Computed values

compound	space group	system	functional	formation energy [eV/atom]	lab value
CdZn4S5	I-4	-	r2SCAN+rVV10	-0.93	-
Ge15TaTe8Se8	P1	-	DFT (r2SCAN)	-0.06	-
rock-salt CaO	Fm-3m	no spin	DFT (r2SCAN)	-3.23	CaO (lime, Fm-3m): formation enthalpy = -635.09 kJ/mol (298 K, calorimetry)
Ba3La2(CO3)5F2	C2/m	-	DFT (r2SCAN)	-2.68	-